Simulation summary

Calculations on CrCd7Ag16Si8O32 [C2, No. 5] with r2SCAN meta-GGA yield a shear modulus G of 14 GPa and a Young's modulus of 39 GPa.
With r2SCAN meta-GGA, we obtain for iseite (Mo3Mn2O8) a shear modulus G of 62 GPa and a Young's modulus of 167 GPa.
With DFT-LDA, we obtain for Y3Si2 [P4/mbm, No. 127] a shear modulus G of 50 GPa and a Young's modulus of 125 GPa.
Calculations on RuY3 [Pnma, No. 62] with r2SCAN meta-GGA yield a shear modulus G of 28 GPa and a Young's modulus of 74 GPa.
With r2SCAN meta-GGA, we obtain for AlCo4Mn3 [I4/mmm, No. 139] a shear modulus G of 125 GPa and a Young's modulus of 311 GPa.
Calculations on Ta8Tm7LiC16 [P-1, No. 2] with r2SCAN meta-GGA yield a shear modulus G of 153 GPa and a Young's modulus of 371 GPa.
Calculations on Ta2CoB2 [Immm] with r2SCAN meta-GGA yield a shear modulus G of 204 GPa and a Young's modulus of 494 GPa.
Calculations on Os6La4O19 [I23, No. 197] with r2SCAN meta-GGA yield a shear modulus G of 66 GPa and a Young's modulus of 171 GPa.
Calculations on In3Pt2Ba [P6/mmm, No. 191] with r2SCAN meta-GGA yield a shear modulus G of 26 GPa and a Young's modulus of 69 GPa.
Calculations on In2Mg4N [I41/amd, No. 141] with r2SCAN meta-GGA yield a shear modulus G of 50 GPa and a Young's modulus of 119 GPa.
Calculations on SnSc2O2 [I4/mmm, No. 139] with r²SCAN+rVV10 yield a shear modulus G of 36 GPa and a Young's modulus of 94 GPa.
With r2SCAN meta-GGA, we obtain for Pb11Cs12GeBr24Cl12 [P1, No. 1] a shear modulus G of 7 GPa and a Young's modulus of 19 GPa.
With r²SCAN+rVV10, we obtain for Gd5Pb3 [P63/mcm] a shear modulus G of 36 GPa and a Young's modulus of 89 GPa.
With r2SCAN meta-GGA, we obtain for cuspidine-type Ga2La4O9 a shear modulus G of 49 GPa and a Young's modulus of 129 GPa.
Calculations on CuWTi [P4/nmm, No. 129] with r2SCAN meta-GGA yield a shear modulus G of 90 GPa and a Young's modulus of 234 GPa.
Calculations on CaNi2As2 [I4/mmm] with r2SCAN meta-GGA yield a shear modulus G of 46 GPa and a Young's modulus of 118 GPa.
With DFT (PBEsol), we obtain for Al2Pt3Sr [P6/mmm, No. 191] a shear modulus G of 76 GPa and a Young's modulus of 193 GPa.
With r2SCAN meta-GGA, we obtain for ZnTi3N [Cmcm, No. 63] a shear modulus G of 107 GPa and a Young's modulus of 262 GPa.
Calculations on Al3Fe5Ca8O20 [P1, No. 1] with r²SCAN+U yield a shear modulus G of 72 GPa and a Young's modulus of 184 GPa.
With r²SCAN+U, we obtain for CoCu15Lu16O48 [P-1, No. 2] a shear modulus G of 71 GPa and a Young's modulus of 184 GPa.
With r2SCAN meta-GGA, we obtain for Nb4TaC5 [Immm, No. 71] a shear modulus G of 217 GPa and a Young's modulus of 530 GPa.
With r2SCAN meta-GGA, we obtain for DyIr3B2 [P6/mmm] a shear modulus G of 135 GPa and a Young's modulus of 347 GPa.
Calculations on Ga2SbAs [I-42d, No. 122] with r²SCAN+rVV10 yield a shear modulus G of 41 GPa and a Young's modulus of 101 GPa.
With r2SCAN meta-GGA, we obtain for Rh2LiSb [Fm-3m, No. 225] a shear modulus G of 59 GPa and a Young's modulus of 158 GPa.